DFT results

crystal; space group; case; method; remark; result; lab value
anti-Ruddlesden–Popper Ca₄As₂O; I4/mmm; -; GGA-PBE; -; reciprocal of the direction-averaged inverse hole effective mass 0.333 m0; -
carborundum (SiC); P6₃/mmc; in the unit cell of GeC; DFT-LDA; doubtful; reciprocal of the direction-averaged inverse hole effective mass 0.606 m0; unstrained SiC (α, hexagonal, P63mc): hole mass = 1 m_e
Na₆S₅O; P31m; -; GGA-PBEsol; doubtful; reciprocal of the direction-averaged inverse hole effective mass 2.189 m0; -
MgZnSe2; Cm; +0.8% biaxial strain in the (100) plane; r2SCAN meta-GGA; -; "reciprocal of the direction-averaged inverse hole effective mass 0.541 m0; total energy per atom referenced to zero strain 0.833 meV atom⁻¹; mean in-plane normal stress in the tension-positive convention 0.725 GPa"; -
InAl2As2Sb; Imm2; -; GGA-PBEsol; doubtful; reciprocal of the direction-averaged inverse hole effective mass 0.406 m0; -
Cs₂BrI; P4/mmm; -; RPBE; doubtful; reciprocal of the direction-averaged inverse hole effective mass 1.651 m0; -
Hf₂TiO₆; P3̄m1; -; GGA-PBEsol; -; reciprocal of the direction-averaged inverse hole effective mass 0.695 m0; -
NaSnClBr₂; P4/mmm; -; GGA-PBE; -; reciprocal of the direction-averaged inverse hole effective mass 0.059 m0; -
Zn₂InAl₃O₈; R3̄m; at 12 gigapascals; r2SCAN+D3(BJ); -; reciprocal of the direction-averaged inverse hole effective mass 1.744 m0; -
YLuSi2O7; C2; -; r2SCAN meta-GGA; doubtful; reciprocal of the direction-averaged inverse hole effective mass 2.546 m0; -
K₅LiSe₃; P6̄2m; -; MS2; doubtful; reciprocal of the direction-averaged inverse hole effective mass 2.446 m0; -
tetragonal barium metatitanate; P4mm; uniaxially strained by -4.5% along [001], zero transverse strain; GGA-PBEsol; -; reciprocal of the direction-averaged inverse hole effective mass 1.141 m0; -
AlBN2; Cm; +1% biaxial strain in the (001) plane, other dimensions held; GGA-PBE; doubtful; reciprocal of the direction-averaged inverse hole effective mass 0.972 m0; -
sodium monosulfide (Na₂S); P6₃/mmc; at 2 gigapascals; PBEsol+D3(BJ); -; reciprocal of the direction-averaged inverse hole effective mass 0.532 m0; -
BaPbHf₂O₆; Pmm2; +0.8% uniaxial deformation along [001]; SCAN; doubtful; reciprocal of the direction-averaged inverse hole effective mass 1.651 m0; -
InSbCl₃I₃; P3; -; PBE+D3(BJ); doubtful; reciprocal of the direction-averaged inverse hole effective mass 3.989 m0; -